Simulation summary

Ti6TaAlC4 [P-6m2], neutral O interstitial, 48-atom cell | DFT-r2SCAN | D(E) averaged from about 0.4 eV below to about 0.4 eV above E_F: 0.408 states/eV per atom
ThOI2 [R3m] | HSE06+D3(BJ) | calculated widest DOS gap near the Fermi level E_F: 2.300 eV | calculated E_LUMO − E_HOMO: 2.300 eV
Cs2CaZn2Se4 [C2/m] | DFT-PBEsol | formation energy per atom: -1.20 eV per atom
FeNiZn2 [P4mm], Os substituting for Fe, 1 in 8 | DFT-r2SCAN | unit-cell parameter a: 2.627 Å | unit cell dimension c: 7.205 Å | mean distance between the dopant and its 12 nearest neighbours: 2.593 Å | relative change in volume per atom: 0.523 %
TaPt2Si3(010) surface [Pmc21], t_film = 9.3 Å | DFT-HSE06 | D(E) averaged from about 0.2 eV below to about 0.2 eV above E_F: 0.278 states/eV per atom
ZnCo5Al3Si6 [C2/m], short dopant–dopant distance | DFT-PBEsol (remark: doubtful) | energy of the pair relative to the two isolated defects: 0.906 eV
HfTi4C2N3 [R3m], neutral vacancy on the C sublattice (V_{C}) (next to 6 Ti), 40-atom supercell, referenced to the pure elements | DFT-PBEsol | defect formation energy: 0.96 eV
MgCN2(11-20) surface [P63/mmc], t_film = 8.1 Å | DFT-PBEsol | IP: 5.16 eV
SrMg5Y4 [P4/mmm], La-on-Y substitution (La_{Y}) (next to 8 Mg and 6 Y), on 1 of 16 sublattice sites | DFT-HSE06 | D(E) averaged from about 0.4 eV below to about 0.4 eV above E_F: 0.799 states/eV per atom
KSrNb2O6F [Immm], Hf-on-Nb substitution (Hf_{Nb}), on 1 of 8 sublattice sites | DFT-PBEsol (remark: doubtful) | cell spin magnetic moment: 0.112 μB | highest spin moment of any atom: 0.129 μB
Ta4CoSi [I422] | MACE-MPA-0 (machine-learned potential) | arithmetic mean of the Voigt and Reuss shear moduli: 93.15 GPa | Hill-averaged Young's modulus: 247.8 GPa | elastic stiffness coefficient c11: 401.8 GPa | elastic stiffness coefficient c12: 212.8 GPa | elastic stiffness coefficient c13: 173.1 GPa | elastic stiffness coefficient c33: 300.3 GPa
AuAgCuIn [P3m1] | DFT-HSE06 | D(E) averaged from about 0.2 eV below to about 0.2 eV above E_F: 0.271 states/eV per atom
CoNiCu2 [P-6m2] | DFT-r2SCAN | formation energy per atom: 0.08 eV per atom
vacancy-ordered double perovskite K2TiCl6(111) surface [Fm-3m], t_film = 5.6 Å | SevenNet-l3i5 (machine-learned potential) | surface formation energy: 0.04 J/m²
monoclinic BaCO3 [P21/m], neutral vacancy on the C sublattice (V_{C}), 40 atoms per supercell | r2SCAN+rVV10 | calculated widest DOS gap near the Fermi level E_F: 3.345 eV | calculated E_LUMO − E_HOMO: 3.345 eV
Pd3In(311) surface [Pm-3m], t_film = 6.0 Å | HISS | calculated E_gap: 0.00 eV
Fr2NiCl6 [Fm-3m], neutral vacancy on the Cl sublattice (V_{Cl}), 36-atom supercell, referenced to the pure elements | DFT-r2SCAN | defect formation energy: 0.36 eV
Hf3TiBi2P2(11-20) surface [P3m1], t_film = 3.8 Å | DFT-r2SCAN | WF: 4.45 eV
Cd3Zn2S2Te3(11-20) surface [R3m], t_film = 4.3 Å | HSE12s (remark: doubtful: it includes the strain energy of another functional's geometry) | surface formation energy: 0.16 J/m²
CdCN2 [R-3m] | HSE06+SOC | calculated widest DOS gap near the Fermi level E_F: 3.667 eV | calculated E_LUMO − E_HOMO: 3.667 eV
Nb2GaN [P63/mmc], (11-20) surface, 7.8 Å film | optPBE-vdW (remark: doubtful: it includes the strain energy of another functional's geometry) | surface formation energy: 1.98 J/m²
Ti2Pd2Au2InAl [P-4m2], neutral vacancy on the Al sublattice (V_{Al}), 32 atoms per supercell | DFT-r2SCAN (remark: doubtful: the average over energy may be far from the value at the Fermi level itself, and can even change the other way) | D(E) averaged from about 0.4 eV below to about 0.4 eV above E_F: 0.593 states/eV per atom
TiV [P4/nmm], Nb substituting for Ti, 1 in 16 | DFT-r2SCAN | substitution energy: -0.06 eV
CoAl2Si2(010) surface [C2/m], t_film = 3.7 Å | DFT-r2SCAN | surface formation energy: 1.53 J/m²